First-principles data

We ran r2SCAN+D3(BJ) on yellow mercury diiodide (Cmc2$_1$, no. 36) (under an applied pressure of 1 GPa) and found that its lowest optical phonon at the zone centre (negative if imaginary) is 12.98 cm⁻¹.

We ran Stillinger-Weber (force field) on Zn$_2$CdHgS$_3$Se (Pm, no. 6) and found that its lowest optical phonon at the zone centre (negative if imaginary) is 65.40 cm⁻¹.

We ran BEEF-vdW on NiAs-type SnCu (P6$_3$/mmc, no. 194) and found that its lowest optical phonon at the zone centre (negative if imaginary) is 96.75 cm⁻¹.

When Y$_2$Ga$_3$N$_5$ (Imm2, no. 44) is calculated with PET-MAD-S 1.6 (machine-learned potential), the lowest optical phonon at the zone centre (negative if imaginary) is 107.7 cm⁻¹.

We ran HSE06 on BaNi$_2$P$_2$ (I4/mmm, no. 139) (biaxially strained by +3.6% in the (001) plane, cell otherwise fixed) (remark: doubtful: it relaxed to a cell whose proportions differ from the given one's by over 8%) and found that its lowest optical phonon at the zone centre (negative if imaginary) is -75.72 cm⁻¹.

We ran r2SCAN on Ba$_2$ScAuO$_6$ (Fm$\bar{3}$m, no. 225) and found that its lowest optical phonon at the zone centre (negative if imaginary) is 120.6 cm⁻¹, its mean electronic relative permittivity is 5.913, its long-wavelength refractive index (mean over directions) is 2.432 and its birefringence (extraordinary less ordinary index) is 0.000.

When SiN2 (Pa-3) (-1% uniaxial strain along [111]) is calculated with r2SCAN+D3(BJ), the lowest optical phonon at the zone centre (negative if imaginary) is 423.4 cm⁻¹, the mean electronic relative permittivity is 5.158, the long-wavelength refractive index (mean over directions) is 2.271 and the birefringence (extraordinary less ordinary index) is -0.013.

We ran PET-OMat-S (machine-learned potential) on WTiSi$_4$ (P4/nmm, no. 129) and found that its lowest optical phonon at the zone centre (negative if imaginary) is 92.48 cm⁻¹.

When disilver carbonate (P2$_1$/m, no. 11) (sheared by +1.5% between the [001] and [010] axes) is calculated with PET-OMat-S+D3(BJ) (machine-learned potential), the lowest optical phonon at the zone centre (negative if imaginary) is 13.88 cm⁻¹.

When MnCo2Al (Fm-3m) (+1.6% biaxial strain in the (001) plane) is calculated with r2SCAN, the lowest optical phonon at the zone centre (negative if imaginary) is 234.1 cm⁻¹.

We ran PBEsol on K$_3$TaS$_2$Se$_2$ (Fmm2, no. 42) and found that its lowest optical phonon at the zone centre (negative if imaginary) is 54.29 cm⁻¹, its mean electronic relative permittivity is 4.126 and its long-wavelength refractive index (mean over directions) is 2.031.

We ran SevenNet-0 (machine-learned potential) on WPt$_5$ (P$\bar{6}$2m, no. 189) and found that its lowest optical phonon at the zone centre (negative if imaginary) is 58.39 cm⁻¹.

When Cs$_2$SrCdBi$_2$ (P$\bar{4}$m2, no. 115) is calculated with HSE06, the lowest optical phonon at the zone centre (negative if imaginary) is 38.36 cm⁻¹.

We ran HSE06 on TiSrP2O8 (P-3) and found that its lowest optical phonon at the zone centre (negative if imaginary) is 38.70 cm⁻¹.

We ran PET-OMat-S (machine-learned potential) on ordered Ba$_{0.5}$Ca$_{1.5}$Zn (P4mm, no. 99) and found that its lowest optical phonon at the zone centre (negative if imaginary) is 41.57 cm⁻¹.

When tellurium disulfide (R$\bar{3}$m, no. 166) (+3.6% [11$\bar{2}$0] uniaxial strain) is calculated with rev-vdW-DF2, the lowest optical phonon at the zone centre (negative if imaginary) is 70.25 cm⁻¹.

We ran PBEsol on CaIn$_2$SnO$_6$ (R3, no. 146) (under an applied pressure of 9 GPa) and found that its lowest optical phonon at the zone centre (negative if imaginary) is 136.2 cm⁻¹.

We ran PBEsol on Cs2AcLaTeS3 (Pm) and found that its lowest optical phonon at the zone centre (negative if imaginary) is 31.48 cm⁻¹, its mean electronic relative permittivity is 5.202 and its long-wavelength refractive index (mean over directions) is 2.281.

When iodine(III) chloride (P$\bar{1}$, no. 2) (under an applied pressure of 2 GPa) is calculated with HSE06+D3, the lowest optical phonon at the zone centre (negative if imaginary) is 57.68 cm⁻¹.

When Co$_2$Ni$_3$Ag (P4/mmm, no. 123) (biaxially strained by +1.5% in the (001) plane, cell otherwise fixed) is calculated with PBEsol, the lowest optical phonon at the zone centre (negative if imaginary) is 85.32 cm⁻¹.

When In$_3$GaP$_2$Sb$_2$ (Cm, no. 8) is calculated with MACE-MPA-0 (machine-learned potential), the lowest optical phonon at the zone centre (negative if imaginary) is 41.92 cm⁻¹.

When Ga2PN (P-4m2) is calculated with r2SCAN, the lowest optical phonon at the zone centre (negative if imaginary) is 135.3 cm⁻¹, the mean lattice thermal conductivity at 300 K is 45.10 W/(m K), the lattice thermal conductivity across the c axis at 300 K is 45.79 W/(m K), the lattice thermal conductivity along the c axis at 300 K is 43.74 W/(m K) and the mean lattice thermal conductivity at 300 K with a single isotope of each element is 46.59 W/(m K).

When Na$_2$BaS$_2$ (I4/mmm, no. 139) is calculated with WC, the lowest optical phonon at the zone centre (negative if imaginary) is 42.26 cm⁻¹.

When antiperovskite Mn$_3$ZnN (Pm$\bar{3}$m, no. 221) is calculated with PET-OMat-S (machine-learned potential), the lowest optical phonon at the zone centre (negative if imaginary) is 181.7 cm⁻¹.

When wurtzite mercury(II) sulfide is calculated with r2SCAN+D3(BJ), the lowest optical phonon at the zone centre (negative if imaginary) is 19.98 cm⁻¹.

We ran HSE06 on BaSr$_2$NiO$_4$ (C2/c, no. 15) (under an applied pressure of 2.5 GPa) and found that its lowest optical phonon at the zone centre (negative if imaginary) is -526.9 cm⁻¹.

We ran r2SCAN on Cd$_2$HgSSe$_2$ (P3m1, no. 156) and found that its lowest optical phonon at the zone centre (negative if imaginary) is 22.96 cm⁻¹.

We ran r2SCAN on MgHg$_2$ZnSe$_4$ (R3m, no. 160) (+2.4% [0001] uniaxial strain) and found that its lowest optical phonon at the zone centre (negative if imaginary) is 20.34 cm⁻¹.

We ran PBEsol on Y$_2$SbTe (P4/mmm, no. 123) and found that its lowest optical phonon at the zone centre (negative if imaginary) is 54.88 cm⁻¹, its resistivity from phonons at 300 K (in the basal plane) is 23.42 μΩ cm, its resistivity from phonons at 300 K (along c) is 20.78 μΩ cm, its electron-phonon coupling constant λ is 0.306 and its electrons' mean free path at 300 K is 8.836 nm.

We ran r2SCAN on AgGeO4Sc (I-4) (using the AgAlGeO4 cell parameters) and found that its lowest optical phonon at the zone centre (negative if imaginary) is 51.42 cm⁻¹, its mean electronic relative permittivity is 3.476, its long-wavelength refractive index (mean over directions) is 1.864 and its birefringence (extraordinary less ordinary index) is -0.047.

When Ge5Sn3 (R3m) is calculated with MACE-MPA-0 (machine-learned potential), the lowest optical phonon at the zone centre (negative if imaginary) is 32.83 cm⁻¹.

We ran PBEsol on ordered Cs$_{1.5}$K$_{0.5}$S (P$\bar{4}$m2, no. 115) and found that its lowest optical phonon at the zone centre (negative if imaginary) is 38.29 cm⁻¹, its mean electronic relative permittivity is 3.555, its mean lattice thermal conductivity at 300 K is 0.640 W/(m K), its lattice thermal conductivity across the c axis at 300 K is 0.663 W/(m K), its lattice thermal conductivity along the c axis at 300 K is 0.594 W/(m K) and its mean lattice thermal conductivity at 300 K with a single isotope of each element is 0.640 W/(m K).